DFT results

Q: What does DFT (PBEsol) give for Y3Sc2SiTe5 (space group C2/m) (+1.6% biaxial strain in the (010) plane)?
A: The V/N is 29 Å^3/atom.

In experiments on Ca3In2As4 (orthorhombic), the density is 4.69 g/cm³ (calculated from X-ray cell).
Q: What does r2SCAN meta-GGA give for Ca3In2As4 (space group C2/m)?
A: The mass density is 4.680 g/cm3, the average nearest-neighbor distance is 2.771 angstrom, the unit cell dimension a is 15.88 angstrom, the lattice parameter b is 4.169 angstrom, the lattice constant c is 7.286 angstrom and the β angle of the conventional unit cell is 107.2 degrees.

Q: What does PBEsol+DMFT give for MnCrB8 (space group P2/m)?
A: The largest local d moment surviving at long times in the paramagnet is 0.500 μB, the maximum short-time (τ = 0) d-shell moment is 1.811 μB and the quasi-particle mass in units of the bare band mass is 1.672.

Task: estimate the PET-OMAD-S (machine-learned potential) result for Au3PSSe3 (space group Cm) (remark: without LO-TO splitting).
Answer: maximum zone-center phonon frequency (no LO-TO splitting) 476 cm⁻¹

Task: estimate the SG4 result for Cs2AuAs (space group Cmcm).
Answer: harmonic mean of the directional hole effective masses 0.831 m0

Task: estimate the DFT-LDA result for Cs2CuMnI5Cl (space group Fmm2) (120° spiral magnetic order).
Answer: largest on-site spin moment 3.745 μB and energy relative to the ferromagnetically initialized state 3.308 meV per Mn atom

Q: What does DFT (PBEsol) give for CsHgZn3As3 (space group Pmm2)?
A: The V/N is 24 Å^3/atom.

Q: What does MACE-MPA-0 (machine-learned potential) give for CoNi3Cu4 (space group Cmm2)?
A: The isotropic shear modulus μ (Hill approximation) is 68.50 GPa, the VRH-averaged elastic modulus E is 180.2 GPa, the Poisson's ratio (Voigt–Reuss–Hill average) is 0.316, the polycrystalline longitudinal sound velocity is 5.349 km s⁻¹, the polycrystalline transverse sound velocity is 2.777 km s⁻¹ and the elastic-constant Debye temperature T_D is 410.8 K.

Q: What does DFT (PBEsol) give for Tl2PdS2 (space group Cmc21) (remark: doubtful: the gap is so narrow that the bands may be crossed or inverted)?
A: The theoretical E_gap is 0.0 eV.

Task: estimate the DFT (PBEsol) result for Ta2Mn4GeSi (space group P4/mmm) (on the lattice of V2Mn4GeSi).
Answer: average nearest-neighbor distance 2.427 angstrom and average of the 14 shortest interatomic distances from the Ta site 2.644 angstrom

Q: What does r2SCAN meta-GGA give for TaV2Cr4Mo (space group Pmmm)?
A: The V/N is 13 Å^3/atom.

Task: estimate the PET-OMAD-S (machine-learned potential) result for In6WO12 (space group R-3) (+3.6% shear, axes [1-100] and [0001]).
Answer: strain energy 3.790 meV/atom and shear component of the stress tensor 2.728 GPa

Q: What does rigid-ion Morse (force field) give for Sr3Ge2O7 (space group I4/mmm)?
A: The isotropic shear modulus μ (Hill approximation) is 72.65 GPa, the VRH-averaged elastic modulus E is 188.1 GPa, the maximum zone-centre vibrational frequency of the computational cell is 881.2 cm⁻¹, the Poisson's ratio (Voigt–Reuss–Hill average) is 0.294, the polycrystalline longitudinal sound velocity is 6.542 km s⁻¹ and the polycrystalline transverse sound velocity is 3.532 km s⁻¹.

Q: What does PET-OMAD-S (machine-learned potential) give for MgCdZnSnS4 (space group I-4)?
A: The lowest optical phonon frequency at Γ (imaginary shown as negative) is 45.38 cm⁻¹.

Task: estimate the DFT (PBEsol) result for NbMnGaC (space group P-6m2) (constrained to the VMnGaC lattice).
Answer: average nearest-neighbor distance 2.121 angstrom and average of the 3 shortest interatomic distances from the Nb site 2.137 angstrom

Task: estimate the DFT (PBEsol) result for Mg3GaSn4 (space group Pmmm).
Answer: lowest optical phonon frequency at Γ (imaginary shown as negative) 40.03 cm⁻¹